First-principles data

(210) SrGa₂As₂ surface (P2/m, no. 10), outermost layer Ga, subsurface 2 Ga, from the bulk band edges
functional: HSE
ionization potential (IP): 3.5 eV

Th3N4 (R-3m), (01-15) surface, ending in N over ThN, from the bulk band edges
functional: HSE
ionization potential (IP): 3.8 eV